Compound & Symmetry & Case & Theory & Remark & Result \\
\hline
4H-SiC & P63mc & Fe replacing Si (Fe_{Si}), 4H polytype, charge +2, spin 1, on the hexagonal site of Si, about C3v symmetry, nucleus: C with 1 Fe at 1.91 Å and 3 Si at 1.92 to 1.93 Å, 1.91 Å from the atom with the most spin & DD-PBE0 on HSE06 geometries & may be spin-contaminated & carbon-13 contact hyperfine coupling -9.60 MHz; b(¹³C) (where A∥ = a + 2b) -4.44 MHz; net spin within the atom's Voronoi cell -0.075 electrons \\
C & Fd-3m & O–vacancy pair (O_{C}–V_{C}), charge -1, spin 3/2, about Cs symmetry, nucleus: C with 4 C at 1.54 to 1.55 Å, 6.1 Å from the atom with the most spin, mean of 2 alike & r2SCAN on HSE06 geometries & the ground state is unsure; in a test radical the isotropic part was over 25% off the all-electron value & carbon-13 contact hyperfine coupling 11.5 MHz; b(¹³C) (where A∥ = a + 2b) 1.43 MHz \\